DFT results

compound; space group; theory; result
FrMoCl6; C2/c, No. 15; r2SCAN+U+rVV10; "mean Bader charge (Fr) 0.90 e; mean Bader charge (Mo) 2.18 e; mean Bader charge (Cl) -0.51 e"
Pa2Pu2S7; Cm, No. 8; DFT (r2SCAN); "mean Bader charge (Pa) 2.25 e; mean Bader charge (Pu) 1.78 e; mean Bader charge (S) -1.15 e"
KTiVBr6; C2/c, No. 15; r2SCAN+U+rVV10; "mean Bader charge (K) 0.86 e; mean Bader charge (Ti) 1.81 e; mean Bader charge (V) 1.36 e; mean Bader charge (Br) -0.67 e"
Sr2Co(BO3)2; C2/m; r2SCAN+U; "mean Bader charge (Sr) 1.64 e; mean Bader charge (Co) 1.44 e; mean Bader charge (B) 2.39 e; mean Bader charge (O) -1.58 e"
TiAsTe; Immm, No. 71; DFT (r2SCAN); "mean Bader charge (Ti) 1.43 e; mean Bader charge (As) -0.78 e; mean Bader charge (Te) -0.65 e"
TlZnAsSe3; P2_1/m, No. 11; r2SCAN+rVV10; "mean Bader charge (Tl) 0.59 e; mean Bader charge (Zn) 0.77 e; mean Bader charge (As) 0.65 e; mean Bader charge (Se) -0.67 e"
Cr3GaC2; P6_3/mmc, No. 194; DFT (r2SCAN); "mean Bader charge (Cr) 1.15 e; mean Bader charge (Ga) -0.42 e; mean Bader charge (C) -1.52 e"
Gd3Rh2Cd3; P-62m, No. 189; DFT (r2SCAN); "mean Bader charge (Gd) 1.44 e; mean Bader charge (Rh) -1.47 e; mean Bader charge (Cd) -0.45 e"
Y4Ni2Zn3; P2/m; DFT (r2SCAN); "mean Bader charge (Y) 1.48 e; mean Bader charge (Ni) -1.25 e; mean Bader charge (Zn) -1.14 e"
Li3Mn3RhS8; R-3m, No. 166; DFT (r2SCAN); "mean Bader charge (Li) 0.90 e; mean Bader charge (Mn) 1.36 e; mean Bader charge (Rh) 0.63 e; mean Bader charge (S) -0.93 e"
Ca4Rh; Cmce; r2SCAN+rVV10; "mean Bader charge (Ca) 0.83 e; mean Bader charge (Rh) -3.30 e"
LaZrO2N; Pnma; DFT (r2SCAN); "mean Bader charge (La) 2.03 e; mean Bader charge (Zr) 2.53 e; mean Bader charge (O) -1.40 e; mean Bader charge (N) -1.77 e"